Task: estimate the HSE result for a neutral Ga vacancy (next to 2 Ga and 8 Nb) in Nb10Ga3Sn3 (space group P1) (32-atom cell).
Answer: electronic DOS in a window of about ±0.4 eV centered on the Fermi energy 0.501 states/eV per atom